{"formula": "bare Al(111)", "case": "surface Al atom (bonded to 9 Al, and to Zr of the adsorbate; 0.2 Å above the adsorbate-free surface's top heavy atom) beside intact adsorbed ZrCp(NMe2)3, coverage 0.91 per nm²", "xc": "RPBE ΔSCF on r2SCAN+rVV10 geometries", "remark": "its lab check passed, but had no case like this; partly dissociated, with a bond stretched by over 18%", "Al 2p3/2 binding energy (referenced to the Fermi level, calibrated to one measured line) [eV]": 72.49, "XPS chemical shift of Al 2p3/2 from the substrate component [eV]": -0.16}
{"formula": "OH-terminated α-Al2O3(1-102) with terminal and bridging OH densities of 4.1 and 4.1 nm⁻², respectively", "case": "Al atom (in C2H6Al; bonded to 2 C, and to 2 O of the surface) of reacted AlMe3 (split into C2H6Al (on Al and O) and CH3 (on Al)), surface concentration Γ = 0.82 nm⁻²", "xc": "PBEsol ΔSCF on r2SCAN+rVV10 geometries", "remark": "its lab check passed, but had no case like this; its calibration, in a metal, may not carry over; other products may be lower", "binding energy Eb of the aluminum 2p3/2 level with respect to the vacuum level of the surface without adsorbates (calibrated to one measured line) [eV]": 78.89}
{"formula": "bare AlN (10-10) substrate", "case": "surface Al atom (bonded to 3 N, and to N of the adsorbate; 0.1 Å above the adsorbate-free surface's top heavy atom; one of 3 alike) beside reacted Hf(NEtMe)4 (split into C9H24HfN3 (on Al and N) and C3H8N (on Al)), surface concentration Γ = 0.59 nm⁻²", "xc": "r2SCAN ΔSCF on r2SCAN+rVV10 geometries", "remark": "its lab check passed, but had no case like this; its calibration, in a metal, may not carry over; other products may be lower", "binding energy Eb of the aluminum 2p3/2 level with respect to the vacuum level of the surface without adsorbates (calibrated to one measured line) [eV]": 77.97}